Simulation summary

With r2SCAN, we obtain for Ge_In with added H near the a-Al2O3/a-In3GaZn2O8 interface (2.3 Å into the a-In3GaZn2O8 from interface 1) (remark: one site in one model; not checked against measurements) a H binding energy relative to interstitial H 5.3 Å into a-In3GaZn2O8, positive if bound, E_F at the VBM of a-In3GaZn2O8 of -0.16 eV, an energy to release H to an interstitial site 5.3 Å into amorphous In3GaZn2O8, Fermi level at mid-gap of amorphous In3GaZn2O8 of -0.16 eV and an E_B, positive when bound, relative to interstitial H 5.3 Å deep in amorphous In3GaZn2O8, E_F = E_CBM of amorphous In3GaZn2O8 of -0.16 eV.